Computed values

## Ti replacing Al in amorphous Al2O3 between molybdenum (110) electrodes, 2.6 Å from the electrode's outer plane at interface 1, at a site bonded to 4 O, 8.9×10¹³ per cm²
LAK results
remark: one site in one model
defect-to-electrode electron transfer (Bader charge analysis): 0.42
Q_Bader(Ti): 2.09 e

## TiN(001)/a-HfO2/TiN(001) stack with 5.2 excess O nm⁻² and an interstitial B, 2.4 Å from the electrode's outer plane at interface 1, 8.6×10¹³ per cm²
HSE06 results
remark: one site in one model
defect-to-electrode electron transfer (Bader charge analysis): 1.21
Q_Bader(B): 2.41 e

## interstitial oxygen in an amorphous ZrO2 stack between TiN(001) electrodes, 1.9 Å from the electrode's outer plane at interface 1, 8.6×10¹³ per cm²
r2SCAN results
remark: one site in one model; includes another atom's leaving its site
defect-to-electrode electron transfer (Bader charge analysis): -0.09
minimum bond length at the O atom (O–Zr bond): 2 Å
Q_Bader(O): -1.30 e

## Si occupying one Hf site in a monoclinic HfO2(010) stack with W(110) top and bottom electrodes and extra O at an areal density of 5.6 nm⁻², 2.0 Å from the electrode's outer plane at interface 1, at a site bonded to 6 O, 9.4×10¹³ per cm²
r2SCAN results
remark: one site in one model; includes another atom's leaving its site
defect-to-electrode electron transfer (Bader charge analysis): -0.46
minimum bond length at the Si atom (Si–O bond): 1.64 Å
Q_Bader(Si): 2.31 e